- gas-phase ion-pair formation e⁻ + GaBr3(SMe2) → GaBr2(SMe2)⁺ + Br⁻ + e⁻: B2GP-PLYP-D3(BJ)//ωB97X-D3(BJ) (remark: not checked against measurements) thermochemical reaction threshold ΔE(0 K) 6.88 eV
- amorphous InGaZnO4 with an amorphous SiO2 overlayer (model #2), O vacancy (charge +2; 0.4 Å into the amorphous SiO2 from the interface; nearest its centre are Si at 2.1 Å, In at 2.4 Å and O at 2.4 Å) in a stack: PBEsol on HSE06 geometries (remark: atoms' shifts narrowly missed their lab check; one small model of the interface; includes a wider rearrangement of the stack) initial-state contribution to the defect-induced O 1s binding-energy shift of an atom 3.1 Å from the defect's center -0.35 eV, initial-state ΔBE(O 1s) due to the defect (single atom, 3rd highest ΔBE of 3 site types 3.2 Å from defect center) 0.76 eV, defect-induced ΔEB(O 1s) (initial state, one atom 3.2 Å from the defect center, 2nd highest of 3 distinct values there) 0.90 eV, defect-induced chemical shift of the oxygen 1s binding energy (initial state, one atom, highest value among 3 environments at 3.2 Å from the defect centre) 1.21 eV, initial-state Si 2p core-level shift (CLS) in binding energy due to the defect for a single atom at 3.4 Å from its centre (lower in value of 2 inequivalent sites there) 0.72 eV, defect-induced chemical shift of the silicon 2p binding energy (initial state, one atom, higher-valued of 2 environments at 3.4 Å from the defect centre) 1.31 eV
- 4H-SiC, titanium incorporated on the silicon sublattice, 4H polytype, charge -1, spin 1/2, on the quasi-cubic site of Si, about C1 symmetry, nucleus: Ti with 4 C at 2.02 to 2.12 Å, part of the defect and with the most spin: r2SCAN on HSE06 geometries (remark: not checked against measurements; not fully relaxed; sensitive to the k-mesh) e²qQ/h of ⁴⁷Ti 23.4 MHz
- bare TiN (100) substrate, surface Ti atom (bonded to 5 N, and to O of the adsorbate; 0.1 Å below the adsorbate-free surface's top heavy atom) beside intact adsorbed H2O2, coverage 0.86 × 10¹⁴ cm⁻²: r2SCAN on r2SCAN+rVV10 geometries (remark: at best metastable, as a reacted form is lower) Bader charge on Ti in the ground state 1.85 e, Bader charge on core-ionised Ti, counting the hole's positive charge 1.48 e
- gaseous WCl5(NHMe2)⁻, triplet, anion of: pentachloro(dimethylamine)tungsten: ωB97X-D3(BJ) stockholder (Hirshfeld) charge on W 0.34 e, Hirshfeld q_min(Cl) -0.32 e, most positive Hirshfeld charge on a single Cl atom -0.25 e, Hirshfeld charge on the dimethylamine ligand 0.08 e, Hirshfeld spin population ρ_spin(W) 1.57, lowest Hirshfeld spin population among the chlorine atoms 0.05
- WC (space group P-6m2), Ag migration by the vacancy mechanism, on W's site, paired with a vacancy of W: RPBE on r2SCAN geometries (remark: the same calculation in r2SCAN missed its lab check) activation energy of diffusion at a fixed vacancy concentration 2.88 eV
- shorted metal-ferroelectric-metal structure of Pca2_1 ZrO2(001) with Mo(110) as top and bottom electrodes, 4 cation planes thick, bcc Mo strained to fit the film, abrupt single-domain model, polarization counted from cubic fluorite, polarity named as it started, at the interface that the polarization points toward: r2SCAN+rVV10 (remark: not checked against measurements; the film didn't stay uniform, so its phase and any polarization are only the starting ones; the film reconstructed here) height of the first electrode layer above the film's outermost cations 2.60 angstrom, buckling of the interfacial electrode plane 0.32 angstrom, total Bader charge in the interface-side half of the electrode slab 0.57 e/nm², average net charge on the film's outermost oxygen atoms from Bader analysis -1.27 e, signed distance from the film's outermost cation plane to its outermost oxygen atom (outward positive) 1.04 angstrom
- beta-Ga2O3 (space group C2/m), C on O's site next to C on O's site, charge -1, spin 1/2, on the O site with 3 Ga at a mean 1.87 Å and the O site with 3 Ga at a mean 1.87 Å, about C2h symmetry, nucleus: O with 4 Ga at 1.86 to 2.25 Å, 2.8 Å from the atom with the most spin, mean of 4 alike: r2SCAN on HSE06 geometries (remark: in a test radical the isotropic part was over 25% off the all-electron value) a_iso(¹⁷O) 1.08 MHz, ¹⁷O dipolar hyperfine coupling T (A∥ = a_iso + 2T) -1.41 MHz
- pristine Ru(0001), inhibitor layer of butylsilane (bound by SiH3(nBu) → SiC4H10* + H2), cell footprint 1.57 nm²: optB88-vdW//r2SCAN+rVV10 (remark: r2SCAN+rVV10 missed its lab check on layers' densities and losses; some protons have moved) coverage-dependent reaction energy per added molecule (5.1 to 5.7 molecules per nm²) -1.05 eV, coverage-dependent reaction energy per added molecule (5.7 to 6.3 molecules per nm²) -1.46 eV
- gaseous OBr2, name: oxygen dibromide: ωB97M-V without VV10//ωB97X-D3(BJ) dipole moment 0.91 D
- pristine W(110), reaction Hf(NEtMe)4 → Hf(NEtMe)3* + NEtMe* (Hf(NEtMe)4 = tetrakis(ethylmethylamido)hafnium) at a full inhibitor layer of ethanol (bound by EtOH → C2H5O* + ½ H2; 6.7 per nm²), cell footprint 1.48 nm²: r2SCAN+rVV10 (remark: not checked against measurements; from a constrained structure, not a true saddle; the inhibitors move aside, over an unknown barrier) transition-state energy relative to the separated reactants 4.91 eV, activation barrier from the adsorbed state 5.72 eV, shift of the transition-state energy by the inhibitor, inhibited less uninhibited surface, each at its best site 8.18 eV
- bare monoclinic ZrO2(-111), etch step COF2(g) → COF (on 1 O and 1 Zr) + F (on 1 Zr) (COF2 breaking its C-F bond), 1.33 nm² cell: r2SCAN+rVV10 (remark: not checked against measurements; no saddle was found; the barrier from the intact adsorbed state is unknown) activation energy relative to the start of the reaction path 0.00 eV
- parallel-plate capacitor of wurtzite-type Al0.67Sc0.33N(0001) with both Pd(111) plates grounded, 8 cation monolayers, chemically ordered with zigzag rows of the minor cation, single-domain state, abrupt contacts to fcc Pd strained onto the film: LDA on r2SCAN+rVV10 geometries (remark: the same calculation in HSE06 missed its lab check) Φn (P pointing away from the interface) 1.68 eV, EC − EF at the interface that the polarisation points towards 1.43 eV, hole Schottky barrier height with polarization pointing away from the interface 1.02 eV, hole Schottky barrier height with polarization pointing toward the interface 1.26 eV
- an adlayer of Al(CH3) on Al/Co-terminated CoAl(110), 0.91 nm² cell: rev-vdW-DF2 (remark: not checked against measurements; the program warned about an electronic state) average formation energy per adsorbate at a coverage of 5.5 nm⁻², relative to bulk Al and gas-phase CH4 and H2 -1.00 eV
- Ti(CH3)2(a) → Ti(CH2)(CH3)(a) + H(a) on the Al-terminated (110) face of Al3Ti: harmonic transition-state theory on optB88-vdW//rev-vdW-DF2 (remark: the same calculation in rev-vdW-DF2 missed its lab check on barriers; the barrier may be too low, as DFT didn't follow the whole path) log10(k1/s⁻¹), forward step, T = 200 °C 5.8, log10(k1/s⁻¹), forward step, T = 300 °C 7.0, log10(k1/s⁻¹), forward step, T = 400 °C 7.9, log10 of the backward rate constant in site⁻¹ s⁻¹ at 300 °C and unit coverages 9.0
- neutral Te atom interacting with a neutral I atom in vacuum, most stable electronic state found, E = 0 for the dissociated atoms: scalar-relativistic ωB97M-V (remark: not checked against measurements) interatomic potential energy U(r) at r = 0.35 Å 9914.4 eV, interatomic potential energy U(r) at r = 0.4 Å 6962.6 eV, interatomic potential energy U(r) at r = 0.45 Å 5019.0 eV, interatomic potential energy U(r) at r = 0.5 Å 3711.1 eV, interatomic potential energy U(r) at r = 0.6 Å 2084.9 eV, interatomic potential energy U(r) at r = 0.7 Å 1242.4 eV
- amorphous phase of In-Ga-Zn-O with 4:1:1 cation stoichiometry, O atom (of a hydroxyl; neighbours In at 2.10 Å (which has 5 O), In at 2.13 Å (5 O); H at 1.014 Å; 1.01 Å from the defect) at interstitial H (charge -1; as a hydroxyl; nearest metals In at 2.4 Å, In at 2.4 Å, In at 2.5 Å, In at 2.9 Å and Ga at 3.0 Å): r²SCAN (remark: such values missed their lab check; a learned potential made the glass; metals trap two of the electrons, and in HSE06 such forms are almost never as stable as charge +1; includes a lasting rearrangement of the glass; the sign means little, as η is near 1) ¹⁷O C_Q 3.97 MHz, EFG tensor asymmetry 0.77
- a 6-atom Rh cluster on α-cristobalite SiO2(101) with 2.4 OSiMe3 and 2.4 OH per nm², lowest form found, unreacted with the surface: r2SCAN+rVV10 (remark: this method missed its lab check; may include a change of the surface itself; an atom lies within the surface; rests on an intact structure that is metastable against reacting with the surface) ΔE of fission into supported clusters of size 4 and 2 3.41 eV, ΔE of fission into supported clusters of size 3 and 3 3.86 eV
- trigonal LiNbO3, hydrogen in an interstitial position: HSE06 (remark: a lower state may be missing; the carriers may be the host's own; a charge may not be stable; the host's gap is unsure; not checked against measurements) (0/−) defect level above the top of the valence band 4.78 eV, (0/−) defect level below the bottom of the conduction band 0.45 eV
- surface reaction MoO2(NH2)(ads) → MoO(NH)(OH)(ads) on Mo/N-terminated β-Mo2N(001): rev-vdW-DF2 (remark: this method missed its lab check) intrinsic activation energy of the surface step, from the adsorbed reactant 1.54 eV
- clean Si(100)-p(2×2) surface with asymmetric dimers, surface Si atom (bonded to 3 Si, and to In of the adsorbate; 0.1 Å below the adsorbate-free surface's top heavy atom) beside intact adsorbed InMe3, coverage 0.85 × 10¹⁴ cm⁻²: r2SCAN on r2SCAN+rVV10 geometries (remark: at best metastable, as a reacted form is lower) Bader charge on Si in the ground state 0.11 e, Bader charge on core-ionised Si, counting the hole's positive charge -1.16 e
- gaseous Rh(iPr-amd)⁺, doublet, cation of: (N,N'-diisopropylacetamidinato)rhodium: r2SCAN-D4//ωB97X-D3(BJ) electronic spin-state splitting E_quartet − E_doublet 0.49 eV
- SrGa2 (space group P6/mmm), r2SCAN structure: r2SCAN + Boltzmann transport with a constant relaxation time (remark: this method missed its lab check on Hall coefficients for a constant mean free path; the mean Hall coefficient's sign depends on the scattering that is assumed; so anisotropic that a polycrystal's value can lie far from the mean) ordinary RH at 295 K (H ∥ a, low-field limit, negative if electron-like) -4.91 ×10⁻¹⁰ m³/C, ordinary Hall coefficient R0 in the low-field limit (T = 295 K, H ∥ c, negative for electrons) 17.7 ×10⁻¹⁰ m³/C, ordinary RH at 295 K (low-field limit, directional average, negative if electron-like) 2.62 ×10⁻¹⁰ m³/C
- the gas-phase ligand exchange BCl3 + Al(C2H5)3 → BCl2CH2CH3 + Al(C2H5)2Cl: ωB97X-D3(BJ) length of the reacting B–Cl bond in the first reactant 1.74 angstrom, Mayer's bond order for the reacting boron-chlorine bond in the first-listed reactant 1.33, Hirshfeld stockholder charge of the first reactant's boron atom 0.16 e, reacting Al-C bond distance in reactant 2 1.96 angstrom, MBO of the reacting Al–C bond in reactant 2 1.03, Al Hirshfeld charge (reactant 2) 0.57 e